Simulation summary

[DFT (r2SCAN)] tetragonal BiSnAg2CaLi (P-4m2): mass density = 6.48 g/cc, E_compound − E_competing phases = 168 meV per atom, E_coh = 2.81 eV atom⁻¹, density of states at the Fermi level = 0.42 per eV per atom